Simulation summary

[TPSS] BaMg2Pb2 in P4/nmm, +0.75% biaxial strain in the (001) plane (remark: doubtful): D(E) averaged from about 0.2 eV below to about 0.2 eV above EF = 0.254 states/eV per atom
[PBEsol] Na2AuSn in F-43m, #216: D(E) averaged from about 0.2 eV below to about 0.2 eV above EF = 0.349 states/eV per atom, Fermi velocity averaged over the Fermi surface = 7.501 10⁵ m/s
[r2SCAN] InBi in R-3m, #166: D(E) averaged from about 0.2 eV below to about 0.2 eV above EF = 0.533 states/eV per atom
[PBEsol] SnReSe2Te2 in Pm: D(E) averaged from about 0.2 eV below to about 0.2 eV above EF = 0.468 states/eV per atom